one-shot HSE06 on r²SCAN+rVV10 orbitals and geometries gives an m-HfO₂ (111) slab in vacuum (P21/c, 5 cation layers) (pristine surfaces, ε_biaxial = -1.5%) (remark: this method missed its lab check; the k-mesh can miss a band edge) an ionisation energy from the bulk band edge (mean of both faces) of 8.28 eV.
HSE06 on r²SCAN+rVV10 geometries predicts that an unsupported (110) nanosheet of 9 cation layers taken from cubic rock-salt AlN (Fm-3m) (no adsorbates) (remark: this method missed its lab check; the k-mesh can miss a band edge) has an ionisation energy from the bulk band edge (mean of both faces) of 5.80 eV.
one-shot HSE06 on r²SCAN+rVV10 orbitals and geometries predicts that a free-standing (110) film of 8 cation layers cut from polar orthorhombic (Pca21) Hf0.5Zr0.5O2 (polar axis c, Hf and Zr in alternate planes, at -1.5% biaxial strain, bare) (remark: this method missed its lab check; the k-mesh can miss a band edge) has an ionisation energy from the bulk band edge (mean of both faces) of 6.91 eV.
one-shot HSE06 on r²SCAN+rVV10 orbitals and geometries gives a free-standing (001) film of 7 cation layers cut from θ (C2/m) Al2O3 (indexed on a 11.8 × 2.9 × 5.6 Å cell, bare) (remark: this method missed its lab check; the k-mesh can miss a band edge) an ionisation potential from the bulk valence band maximum at the higher-vacuum-level face of 11.03 eV and an ionization energy (IE) from the bulk VBM to the lower of the two faces' vacuum levels of 9.26 eV.
one-shot HSE06 on r²SCAN+rVV10 orbitals and geometries gives a free-standing (101) film of 6 cation layers cut from tetragonal (P42/nmc) HfO2 (indexed on a 3.6 × 3.6 × 5.2 Å cell, bare, doped with 2 In for Hf and 1 O vacancy per 45 Å² cell, dopants in the second cation layer) (remark: not checked against measurements; the doped film is only metastable; the k-mesh can miss a band edge) an IP (surface near the dopants) of 6.98 eV, an ionization energy at the surface far from the dopants of 7.90 eV, a χ (dopant-side surface) of 2.15 eV, an EA (far face) of 3.07 eV and a calculated Eg (counting any surface states) of 4.8 eV.
r²SCAN+rVV10 gives a free-standing (100) film of 7 cation layers cut from polar orthorhombic (Pca21) ZrO2 (polar axis c, bare) (remark: not checked against measurements; the k-mesh can miss a band edge) a mean ionization potential (IP) of the top and bottom surfaces of 7.58 eV, an electron affinity averaged over both surfaces of 3.56 eV and a calculated Eg (counting any surface states) of 4.0 eV.
r²SCAN+rVV10 gives an unsupported 8-cation-layer slab model of the (110) surface of cubic fluorite CeO₂ (Fm-3m) (F substituted for O at 2 F per O, 2 O replaced per 42 Å² on each face) (remark: not checked against measurements; the k-mesh can miss a band edge) a mean ionization potential (IP) of the top and bottom surfaces of 9.35 eV, an electron affinity averaged over both surfaces of 7.25 eV and a calculated Eg (counting any surface states) of 2.1 eV.
r²SCAN+rVV10 predicts that an m-ZrO₂ (-111) slab in vacuum (P21/c, 6 cation layers) (La-doped in the top cation layer, 2 La on Zr sites and 1 oxygen vacancy per 44 Å², unpassivated) (remark: not checked against measurements; the k-mesh can miss a band edge) has an IP (surface near the dopants) of 5.35 eV, an ionization energy at the surface far from the dopants of 6.85 eV, a χ (dopant-side surface) of 1.46 eV, an EA (far face) of 2.96 eV and a calculated Eg (counting any surface states) of 3.9 eV.
one-shot HSE06 on r²SCAN+rVV10 orbitals and geometries predicts that a free-standing (101) film of 6 cation layers cut from tetragonal (P42/nmc) HfO2 (indexed on a 3.6 × 3.6 × 5.2 Å cell, bare, doped with 2 Nd for Hf and 1 O vacancy per 45 Å² cell, dopants in the second cation layer) (remark: not checked against measurements; the doped film is only metastable; the k-mesh can miss a band edge; 4f levels left out) has an IP (surface near the dopants) of 6.55 eV, an ionization energy at the surface far from the dopants of 7.90 eV, a χ (dopant-side surface) of 1.74 eV, an EA (far face) of 3.09 eV and a calculated Eg (counting any surface states) of 4.8 eV.
one-shot HSE06 on r²SCAN+rVV10 orbitals and geometries predicts that a freestanding (001)-oriented film of GeO₂ in the α-PbO₂ structure (Pbcn, 8 cation layers thick) (indices in the a, b, c = 4.3, 5.3, 4.8 Å setting, adsorbate-free) (remark: this method missed its lab check; the k-mesh can miss a band edge) has an ionisation energy from the bulk band edge (mean of both faces) of 8.96 eV.
r²SCAN+rVV10 gives an m-HfO₂ (001) slab in vacuum (P21/c, 6 cation layers) (2×1 cell, bare, doped with 1 Ti for Hf per 53 Å² cell, dopants in the second cation layer) (remark: not checked against measurements; the k-mesh can miss a band edge) an IP (surface near the dopants) of 7.40 eV, an ionization energy at the surface far from the dopants of 7.40 eV, a χ (dopant-side surface) of 4.14 eV, an EA (far face) of 4.15 eV and a calculated Eg (counting any surface states) of 3.3 eV.
r²SCAN+rVV10 predicts that a self-supporting (001)-cut sheet of tetragonal anatase (I41/amd) TiO₂ made up of 6 layers of cations (2 by 2 cell, each surface having taken up 3 HF for every 57 Å²) (remark: the same calculation in HSE06 missed its lab check; sensitive to the arrangement of H; the k-mesh can miss a band edge) has an ionisation energy from the bulk band edge (mean of both faces) of 7.80 eV.